Task: estimate the optB88-vdW result for β-MgAgSb [P4/nmm].
Answer: density of electronic states g(E) within roughly 0.2 eV on either side of the Fermi level 0.147 states/eV per atom

Q: What does CHGNet 0.3.0 (machine-learned potential) give for PbO2 [I4/m, No. 87] (-1.5% uniaxial strain along [110])?
A: The lowest zone-center optical phonon frequency (negative if imaginary) is 57.55 cm^-1.

Q: What does r2SCAN meta-GGA give for In2Ga2PSb3 [P3m1, No. 156] (-0.8% uniaxial strain along [0001])?
A: The energy difference ΔE with respect to the unstrained lattice is 0.623 meV/atom and the uniaxial tensile stress (negative in compression) is -0.840 GPa.

Q: What does r2SCAN meta-GGA give for YOs2Al2B [P4/mmm]?
A: The incompressibility is 172 GPa.

Task: estimate the r2SCAN meta-GGA result for K2ScRuO6 [Fm-3m, No. 225].
Answer: Poisson's ratio νH in the Hill approximation 0.247, longitudinal sound speed in the polycrystalline material 7.899 km/s, polycrystalline transverse sound velocity 4.580 km/s and Debye temperature (elastic) 649.6 K

Task: estimate the HISS result for CsLiMgO2 [C2/m].
Answer: cell volume per atom 15 Å3/atom

Task: estimate the DFT (PBEsol) result for YHfN2 [R-3m].
Answer: stiffness matrix element C13 129.5 GPa, stiffness matrix element C33 424.1 GPa, stiffness matrix element C44 180.3 GPa, ħω_p (directional average) 6.422 eV, intraband plasma energy for polarisation parallel to the basal plane 6.248 eV and c-axis Drude plasma frequency 6.755 eV

Task: estimate the PET-OMAD-S (machine-learned potential) result for Pd5Sn [C2, No. 5].
Answer: polycrystalline shear modulus in the Voigt-Reuss-Hill approximation 54.03 GPa, VRH Young's modulus 148.3 GPa, Poisson's ratio νH in the Hill approximation 0.373, longitudinal sound speed in the polycrystalline material 4.748 km/s, polycrystalline transverse sound velocity 2.140 km/s and Debye temperature (elastic) 289.6 K

Task: estimate the DFT (PBEsol) result for LaCu [Pnma, No. 62].
Answer: theoretical density 7.158 g/cm³, average nearest-neighbour interatomic distance 2.750 Å, lattice parameter a 7.442 Å, b-axis length 4.512 Å, unit-cell edge length c 5.595 Å and avg. NN distance at the Cu site (2 neighbors) 2.592 Å

Q: What does PET-OMat-S (machine-learned potential) give for ZrTi2MoGe2 [P4mm, No. 99] (remark: without LO-TO splitting)?
A: The maximum zone-center phonon frequency (no LO-TO splitting) is 344 cm^-1.

Task: estimate the r2SCAN meta-GGA result for MnSi2 [P4/mmm, No. 123] (remark: doubtful: differences from other cells or methods may come from unequal k-meshes, smearings or other settings; without LO-TO splitting).
Answer: maximum zone-center phonon frequency (no LO-TO splitting) 514 cm^-1

Task: estimate the GW (G0W0@r²SCAN) result for PtGeS [P213, No. 198].
Answer: calculated bandgap 1.7 eV

Q: What does SevenNet-l3i5+D3(BJ) (machine-learned potential) give for KPbTlBr6 [P312, No. 149]?
A: The stiffness matrix element C44 is 5.21 GPa, the Poisson's ratio νH in the Hill approximation is 0.375, the longitudinal sound speed in the polycrystalline material is 2.202 km/s, the polycrystalline transverse sound velocity is 0.986 km/s and the Debye temperature (elastic) is 99.77 K.

Q: What does DFT (PBEsol) give for Hg8S3SeTe4 [P3m1, No. 156] (on the lattice of Cd8S3SeTe4)?
A: The calculated bandgap is 0.0 eV.

Q: What does r2SCAN meta-GGA give for Na4InI5 [Immm, No. 71] (on the lattice of Na4AgI5)?
A: The lowest zone-center optical phonon frequency (negative if imaginary) is 24.34 cm^-1.

Q: What does DFT-LDA give for RbNa2P [R-3m]?
A: The calculated Eg^dir is 0.244 eV.